Crystal & Space group & Functional & Result \\
\hline
TiIrCuAl6 & P4mm & r²SCAN & formation energy -0.28 eV/atom \\
ScRhAu2 & P4/mmm & TM & density of states within about 0.2 eV of the Fermi level 0.171 states/eV per atom \\
ScTeH & P$\bar{6}$m2 & GGA-PBEsol & computed smallest direct gap 0.473 eV \\
NaCaP & F-43m & GGA-PBEsol & bulk modulus 40 GPa \\